First-principles data

(001) Sr$_{21}$Nd$_6$O$_{26}$ surface in #139 | r²SCAN | work function Φ: 2.96 eV
(10$\bar{1}$1) Sc$_2$MoC$_2$N surface in #194 | r²SCAN (remark: perhaps lowered by a distortion) | E$_{surf}$: 2.05 J m⁻²